Calculated properties

r2SCAN+U shifted to the HSE06 gap predicts that MnInO3 (P63/mmc) has a refractive index at long wavelengths of 2.18, an electronic permittivity of 4.77, a refractive index at 589 nm of 2.42, a birefringence at long wavelengths of 0.151, a birefringence at 589 nm of 0.557 and an onset of direct absorption at 1 per μm of 2.26 eV.
r2SCAN+rVV10 shifted to the HSE06 gap predicts that Ca4Te3Br2 (C2/m) has a refractive index at long wavelengths of 2.16, an electronic permittivity of 4.68, a refractive index at 589 nm of 2.28, a birefringence at long wavelengths of 0.098, a birefringence at 589 nm of 0.135 and a Abbe number of 13.
r2SCAN shifted to the HSE06 gap gives YScO3 (P63/mmc) a refractive index at long wavelengths of 1.92, an electronic permittivity of 3.68, a refractive index at 589 nm of 1.95, a birefringence at long wavelengths of 0.005, a birefringence at 589 nm of 0.004 and a Abbe number of 43.
r2SCAN shifted to the HSE06 gap gives the potassium sodium lead fluoride K2NaPbF6 (P21/c) a refractive index at long wavelengths of 1.63, an electronic permittivity of 2.65, a refractive index at 589 nm of 1.44, a birefringence at long wavelengths of 0.062, a birefringence at 589 nm of 0.106 and an onset of direct absorption at 1 per μm of 1.55 eV.
r2SCAN+rVV10 shifted to the HSE06 gap predicts that the barium gallium titanium sulfide Ba2GaTiS5 (Cmc21) has a refractive index at long wavelengths of 2.30, an electronic permittivity of 5.29, a refractive index at 589 nm of 2.43, a birefringence at long wavelengths of 0.108, a birefringence at 589 nm of 0.195 and an onset of direct absorption at 1 per μm of 2.49 eV.
r2SCAN+U shifted to the HSE06 gap predicts that Li2Fe3VO8 (R-3m) has a refractive index at long wavelengths of 2.37, an electronic permittivity of 5.64, a refractive index at 589 nm of 2.77, a birefringence at long wavelengths of 0.251, a birefringence at 589 nm of 0.561 and an onset of direct absorption at 1 per μm of 2.33 eV.
r2SCAN+rVV10 shifted to the HSE06 gap predicts that the potassium antimonide KSb (P21/c) has a refractive index at long wavelengths of 2.80, an electronic permittivity of 7.84, a refractive index at 589 nm of 3.43, a birefringence at long wavelengths of 0.462, a birefringence at 589 nm of 0.758 and an onset of direct absorption at 1 per μm of 1.35 eV.
r2SCAN shifted to the HSE06 gap predicts that RbV2SbO8 (Pnma) has a refractive index at long wavelengths of 1.91, an electronic permittivity of 3.63, a refractive index at 589 nm of 1.95, a birefringence at long wavelengths of 0.071, a birefringence at 589 nm of 0.074 and a Abbe number of 27.
r2SCAN+rVV10 shifted to the HSE06 gap predicts that the potassium lanthanum yttrium sulfide K4La3YS8 (R-3m) has a refractive index at long wavelengths of 2.14, an electronic permittivity of 4.59, a refractive index at 589 nm of 2.24, a birefringence at long wavelengths of 0.112, a birefringence at 589 nm of 0.139 and a Abbe number of 15.
r2SCAN+rVV10 shifted to the HSE06 gap gives the sodium dysprosium thulium selenide Na2DyTmSe4 (P2/m) a refractive index at long wavelengths of 2.37, an electronic permittivity of 5.60, a refractive index at 589 nm of 2.52, a birefringence at long wavelengths of 0.132, a birefringence at 589 nm of 0.179 and an onset of direct absorption at 1 per μm of 3.62 eV.
r2SCAN+U shifted to the HSE06 gap gives RbTiP2O7 (P21/c) a refractive index at long wavelengths of 1.64, an electronic permittivity of 2.67, a refractive index at 589 nm of 1.65, a birefringence at long wavelengths of 0.050, a birefringence at 589 nm of 0.057 and a Abbe number of 50.
r2SCAN+rVV10 shifted to the HSE06 gap gives La4Se7S (P1) a refractive index at long wavelengths of 3.28, an electronic permittivity of 10.7, a refractive index at 589 nm of 3.98, a birefringence at long wavelengths of 0.873, a birefringence at 589 nm of 1.588 and an onset of direct absorption at 1 per μm of 1.72 eV.
r2SCAN shifted to the HSE06 gap predicts that Li4Ca3Ge2N6 (C2/m) has a refractive index at long wavelengths of 2.17, an electronic permittivity of 4.72, a refractive index at 589 nm of 2.25, a birefringence at long wavelengths of 0.057, a birefringence at 589 nm of 0.070 and a Abbe number of 21.
r2SCAN shifted to the HSE06 gap predicts that the strontium iron nitride SrFeN3 (Cmcm) has a refractive index at long wavelengths of 3.12, an electronic permittivity of 9.73, a refractive index at 589 nm of 4.10, a birefringence at long wavelengths of 0.742, a birefringence at 589 nm of 2.218 and an onset of direct absorption at 1 per μm of 1.71 eV.
r2SCAN shifted to the HSE06 gap predicts that Li2AgSbS4 (I-4) has a refractive index at long wavelengths of 2.27, an electronic permittivity of 5.16, a refractive index at 589 nm of 2.45, a birefringence at long wavelengths of 0.079, a birefringence at 589 nm of 0.124 and an onset of direct absorption at 1 per μm of 2.51 eV.
r2SCAN shifted to the HSE06 gap predicts that the bismuth scandium niobium oxide BiSc2NbO8 (Cmmm) has a refractive index at long wavelengths of 2.24, an electronic permittivity of 5.02, a refractive index at 589 nm of 2.37, a birefringence at long wavelengths of 0.268, a birefringence at 589 nm of 0.358 and an onset of direct absorption at 1 per μm of 2.51 eV.
r2SCAN shifted to the HSE06 gap predicts that the hafnium zirconium cobalt antimonide HfZrCo2Sb2 (Pm) has a refractive index at long wavelengths of 3.99, an electronic permittivity of 15.9, a refractive index at 589 nm of 5.24, a birefringence at long wavelengths of 0.000, a birefringence at 589 nm of 0.002 and an onset of direct absorption at 1 per μm of 2.23 eV.
r2SCAN shifted to the HSE06 gap predicts that LiF3 (R-3m) has a refractive index at long wavelengths of 1.88, an electronic permittivity of 3.54, a refractive index at 589 nm of 2.00, a birefringence at long wavelengths of 1.351, a birefringence at 589 nm of 1.579 and an onset of direct absorption at 1 per μm of 4.06 eV.
r2SCAN+U+rVV10 shifted to the HSE06 gap predicts that CsLaMnCl6 (P312) has a refractive index at long wavelengths of 1.64, an electronic permittivity of 2.68, a refractive index at 589 nm of 1.66, a birefringence at long wavelengths of 0.018, a birefringence at 589 nm of 0.021 and a Abbe number of 41.
r2SCAN+rVV10 shifted to the HSE06 gap predicts that (N2H5)2(C2N8) (P-1) has a refractive index at long wavelengths of 1.70, an electronic permittivity of 2.90, a refractive index at 589 nm of 1.73, a birefringence at long wavelengths of 0.312, a birefringence at 589 nm of 0.340 and a Abbe number of 37.
r2SCAN+rVV10 shifted to the HSE06 gap predicts that the radium strontium phosphide RaSr2P2 (P-3m1) has a refractive index at long wavelengths of 2.48, an electronic permittivity of 6.17, a refractive index at 589 nm of 2.90, a birefringence at long wavelengths of 0.054, a birefringence at 589 nm of 0.004 and an onset of direct absorption at 1 per μm of 2.15 eV.
r2SCAN shifted to the HSE06 gap predicts that the strontium gold scandium oxide Sr2AuScO6 (Fm-3m) has a refractive index at long wavelengths of 2.23, an electronic permittivity of 4.97, a refractive index at 589 nm of 2.33, a Abbe number of 16, an onset of direct absorption at 1 per μm of 3.42 eV and a calculated onset above band gap of 0.14 eV.
r2SCAN+rVV10 shifted to the HSE06 gap predicts that the rubidium sodium niobium telluride Rb2NaNbTe4 (I-42m) has a refractive index at long wavelengths of 2.54, an electronic permittivity of 6.46, a refractive index at 589 nm of 3.11, a birefringence at long wavelengths of 0.018, a birefringence at 589 nm of 0.064 and an onset of direct absorption at 1 per μm of 1.58 eV.
r2SCAN+rVV10 shifted to the HSE06 gap predicts that BC9N2Br2Cl5F2 (P-1) has a refractive index at long wavelengths of 2.09, an electronic permittivity of 4.38, a refractive index at 589 nm of 3.08, a birefringence at long wavelengths of 0.892, a birefringence at 589 nm of 2.884 and an onset of direct absorption at 1 per μm of 2.13 eV.
r2SCAN+U shifted to the HSE06 gap predicts that MnAl2Sb2(PO4)6 (P21/c) has a refractive index at long wavelengths of 1.63, an electronic permittivity of 2.65, a refractive index at 589 nm of 1.64, a birefringence at long wavelengths of 0.014, a birefringence at 589 nm of 0.014 and a Abbe number of 63.
r2SCAN+rVV10 shifted to the HSE06 gap predicts that CsRbMoSeS2 (C2/m) has a refractive index at long wavelengths of 2.29, an electronic permittivity of 5.25, a refractive index at 589 nm of 2.60, a birefringence at long wavelengths of 0.321, a birefringence at 589 nm of 1.325 and an onset of direct absorption at 1 per μm of 1.32 eV.
r2SCAN shifted to the HSE06 gap gives Al2TeS4 (I4/m) a refractive index at long wavelengths of 2.52, an electronic permittivity of 6.37, a refractive index at 589 nm of 2.73, a birefringence at long wavelengths of 0.561, a birefringence at 589 nm of 0.750 and a Abbe number of 8.8.
r2SCAN+rVV10 shifted to the HSE06 gap gives C7H4N2O2S2 (P21/c) a refractive index at long wavelengths of 2.07, an electronic permittivity of 4.27, a refractive index at 589 nm of 2.25, a birefringence at long wavelengths of 0.669, a birefringence at 589 nm of 0.885 and a Abbe number of 5.2.
r2SCAN shifted to the HSE06 gap gives Cu3B6O12·H2O (Fdd2) a refractive index at long wavelengths of 1.79, an electronic permittivity of 3.20, a refractive index at 589 nm of 1.82, a birefringence at long wavelengths of 0.037, a birefringence at 589 nm of 0.045 and a Abbe number of 34.
r2SCAN+rVV10 shifted to the HSE06 gap predicts that C3H4N4 (P21/c) has a refractive index at long wavelengths of 1.80, an electronic permittivity of 3.23, a refractive index at 589 nm of 1.85, a birefringence at long wavelengths of 0.320, a birefringence at 589 nm of 0.344 and a Abbe number of 19.
r2SCAN+rVV10 shifted to the HSE06 gap gives ordered ZrSe1.5S0.5 (Pmn21) a refractive index at long wavelengths of 3.12, an electronic permittivity of 9.75, a refractive index at 589 nm of 4.13, a birefringence at long wavelengths of 0.583, a birefringence at 589 nm of 1.160 and an onset of direct absorption at 1 per μm of 1.82 eV.
r2SCAN+rVV10 shifted to the HSE06 gap gives C12H12Ho2N2O16 (P-1) a refractive index at long wavelengths of 1.67, an electronic permittivity of 2.78, a refractive index at 589 nm of 1.69, a birefringence at long wavelengths of 0.141, a birefringence at 589 nm of 0.150 and a Abbe number of 47.